Simulation summary

r²SCAN predicts that MoAl11 (P-31m) has a computed band gap of 0.00 eV. G0W0@r²SCAN predicts that Ca5Ti2As6 (Pbam, no. 55) (start: r²SCAN) has a least direct gap by G0W0 from r2SCAN of 1.65 eV and an excess of the least direct gap over the band gap by G0W0 from r2SCAN of 0.03 eV. Boltzmann equation in PET-MAD, on a structure that the potential relaxed and DFT didn't predicts that BaB2S4 (Cccm) (temperature: 300) has a share of the lattice thermal conductivity that is tunnelling between modes at 300 K by the Boltzmann equation in a learned potential of 2 %, a share of the heat-carrying phonons' scattering that is by four-phonon collisions at 300 K by the Boltzmann equation in a learned potential of 5 % and a free path beyond which half of the heat is carried at 300 K by the Boltzmann equation in a learned potential of 23.3 nm. r²SCAN predicts that NaGeSbO5 (C2/c, no. 15) has a density of 5.00 g/cm³, an energy above competing phases of -18 meV/atom and a cohesive energy of 4.53 eV/atom. r²SCAN gives Sm3NbO7 (Amm2, no. 38) a static dielectric constant of 30.0. the Bethe-Salpeter equation (on r²SCAN's bands) predicts that RbKCeTeO6 (R3, no. 146) has a binding energy of the lowest singlet exciton by the Bethe-Salpeter equation of 1.739 eV, a height of the first bright exciton above the lowest singlet of 307 meV, a total oscillator strength of the first bright exciton of 0.20 per nm³ and a height of the lowest singlet exciton above the lowest triplet of 263.7 meV. r²SCAN+rVV10 gives AgCrTe2 (R3m, no. 160) a formation energy of -0.28 eV per atom. r²SCAN predicts that AgTaO3 (R-3c) has an electronic permittivity of 5.92, a lowest optical vibration of 50 cm⁻¹, a highest vibration at Γ, with the longitudinal shift of 927 cm⁻¹ and a frequency of Ag in step with its own copies of 91 cm⁻¹. r²SCAN predicts that ThBN (Cmcm, no. 63) has a formation energy of -1.34 eV per atom. r²SCAN predicts that Li6AgAlSn (P3m1, no. 156) (NSP calculation) has a formation energy of -0.30 eV per atom. r²SCAN predicts that Cs3PdC2 (P-31m) has a magnetic moment of 0.00 μB per atom. r²SCAN+rVV10 gives TaOIBr (C2/m) (temperature: 300) a share of the heat-carrying phonons' scattering that is by four-phonon collisions at 300 K by the Boltzmann equation in r2SCAN of 10 % and a free path beyond which half of the heat is carried at 300 K by the Boltzmann equation in r2SCAN of 35.4 nm. r²SCAN gives HfMnP2 (P-3m1, no. 164) a volume of 16.9 Å³ per atom. r²SCAN gives ThW2O8 (I-4, no. 82) a magnetic moment of 0.00 μB per atom. QSGW with the vertex predicts that ZrAuTl (F-43m, no. 216) has a band gap by QSGW with the vertex of 0.40 eV and a least direct gap by QSGW with the vertex of 0.66 eV. r²SCAN gives Rb2CO3 (P63/mmc) a formation energy of -1.87 eV per atom. Experiment gives Rb2CO3 (P21/c) a formation enthalpy of -1136 kJ/mol (298 K). r²SCAN predicts that RbLaPdO3 (C2/m, no. 12) has an electron effective mass of 0.49 electron masses. r²SCAN+rVV10 gives ZrTiSb (I4/mmm, no. 139) (remark: the magnetic order is undecided) a magnetic moment of 0.05 μB per atom. r²SCAN+rVV10 gives Sr3Sc2O5I2 (Cmmm, no. 65) an electrons' least distance to the next band, among the states near their edge of 0.12 eV, a holes' least distance to the next band, among the states near their edge of 0.00 eV, a distance from the electrons' edge to the other spin's of 0.00 eV, a distance from the holes' edge to the other spin's of 0.00 eV, a mean mass of the heavier carrier of 1.17 mₑ and a ratio of the heavier carrier's mean mass to the lighter one's of 1.38. r²SCAN+rVV10 predicts that BaPtI6 (C2/c, no. 15) has a volume of 38.8 Å³ per atom. HSE gives KCO3 (P-1, no. 2) a computed least direct gap of 6.74 eV. r²SCAN predicts that LiRh2P2 (I4/mmm, no. 139) has a density of 6.24 g/cm³, an energy above competing phases of 30 meV/atom, a cohesive energy of 4.66 eV/atom and a states at Fermi level of 0.56 per eV per atom. r²SCAN+D4 gives Cd3SCl4 (R3m, no. 160) a density of 4.44 g/cm³ and an energy above competing phases of 31 meV/atom. r²SCAN gives ThGa2B2 (I4/mmm, no. 139) a computed band gap of 0.00 eV. r²SCAN gives orthorhombic CaTa2O6 an electron effective mass of 1.54 electron masses. r²SCAN+U gives Ni2CoMnO6 (R3, no. 146) a magnetic moment of 0.20 μB per atom. at 0 K, r²SCAN gives ScTaO3F2 (Pba2, no. 32) a largest clamped Pockels coefficient r of 43.57 pm/V, a clamped n³r in the best direction of 356.7 pm/V and a largest clamped n³r over the permittivity along the field of 11.73 pm/V. G0W0@r²SCAN predicts that GeTe (I4mm, no. 107) (start: r²SCAN) has a least direct gap by G0W0 from r2SCAN of 0.73 eV and an excess of the least direct gap over the band gap by G0W0 from r2SCAN of 0.20 eV. r²SCAN gives BaRhIn2 (Cmcm, no. 63) a density of 7.45 g/cm³, an energy above competing phases of -13 meV/atom, a cohesive energy of 3.66 eV/atom and a states at Fermi level of 0.45 per eV per atom. HSE predicts that Sr2PbO3 (Imm2, no. 44) has a computed least direct gap of 1.63 eV. r²SCAN+rVV10 gives ZrOF2·2H2O (Pnnm, no. 58) a magnetic moment of 0.00 μB per atom. r²SCAN predicts that MgRu2Sb (Fm-3m, no. 225) has a density of 9.47 g/cm³, an energy above competing phases of 39 meV/atom, a cohesive energy of 4.45 eV/atom and a states at Fermi level of 0.35 per eV per atom.